First-principles data

When HfO₈Si₃ (C2/m) is calculated with PBE0, the calculated VBM–CBM gap is 6.0 eV.
When KO3Br (R3m) is calculated with PBE+D3, the average electron effective mass is 0.69 m_0.
When GeSi5 (I-4m2) (-0.75% biaxial strain in the (001) plane) is calculated with PBE, the wavenumber of the lowest-lying optical phonon at the Brillouin zone centre (negative if imaginary) is 110.7 cm⁻¹.
When Li₂O₇W₂ (P1̄) is calculated with r²SCAN, the largest O–ligand distance in the first coordination shell is 2.178 Å.